DFT results

Compound & Case & Functional & Remark & Y segregation energy relative to the slab centre (negative if favourable) [eV per Y] \\
\hline
free-standing HfO$_{2}$ slab (parent phase: polar orthorhombic Pca21, orientation: (001), cation layers: 6) & polar axis c, 1×2 cell, with 2 × (OH⁻ added on the positive face and H⁺ added on the negative face), doped with 1 Y for Hf and 1 interstitial H per 52 Å² cell, dopants in the outermost cation layer at the polarization's positive face & PBEsol on r²SCAN+rVV10 geometries & the same calculation in r2SCAN+rVV10 missed its lab check; includes a lasting rearrangement of the host with the dopants in the middle & -1.162 \\
free-standing Hf$_{0.5}$Zr$_{0.5}$O$_{2}$ slab (parent phase: polar orthorhombic Pca21, orientation: (001), cation layers: 6) & polar axis c, Hf and Zr in alternate planes, 1×2 cell, with 2 × (OH⁻ added on the positive face and H⁺ added on the negative face), doped with 2 Y for Hf and 1 O vacancy per 53 Å² cell, dopants in the outermost cation layer at the polarization's positive face & LDA on r²SCAN+rVV10 geometries & the same calculation in r2SCAN+rVV10 missed its lab check; includes a lasting rearrangement of the host; the doped film is only metastable with the dopants in the middle; includes a lasting rearrangement of the host with the dopants in the middle & -0.200 \\